Calculated properties

According to DFT (LDA), LiI in Fm3̄m, No. 225 has an incompressibility of 26 GPa. As measured, it has a bulk modulus of 19.2 GPa.